| crystal | symmetry | method | magnetic moment [μB/atom] |
|---|---|---|---|
| MgB4 | Pnma | DFT (LDA) | 0.00 |
| MnFeAl | P4/nmm | r2SCAN+rVV10 | 0.00 |